DFT results

r2SCAN meta-GGA run on Rh-Al compound RhAl (#221), Ir diffusing by the vacancy mechanism, starting from an Ir_Al–V_Al pair, whose minimum-energy arrangement puts Ir on the Rh sublattice finished: q_Bader(Ir) at the transition state = -0.68 e, m_Ir at the TS = 0 μB, saddle-point relaxation volume = 4.0 Å^3, minimum Ir-Rh distance at the transition state = 2.62 Å, minimum Ir-Al distance at the transition state = 2.69 Å
r2SCAN on r2SCAN+rVV10 geometries run on clean Ir(111) surface, surface Ir atom (bonded to 9 Ir, and to C of the adsorbate; 0.1 Å above the adsorbate-free surface's top heavy atom) beside reacted MgCp2 (split into C5H5Mg (on Ir) and C5H5 (on Ir)), θ = 0.98 nm⁻² (remark: other products may be lower) finished: atoms-in-molecules (AIM) charge on Ir in the ground state = 0.07 e, Q_Bader of Ir (final state, incl. core-hole charge) = -0.10 e
r2SCAN meta-GGA run on TiB2 (P6/mmm), added Ir atom, having taken the site of one B, which it pushed off finished: Bader charge on Ir = -1.61 e, μ(Ir) = 0 μB, relaxation volume ΔV_rel = 26.7 Å^3, d_min(Ir-B) = 1.97 Å, d_min(Ir-Ti) = 2.49 Å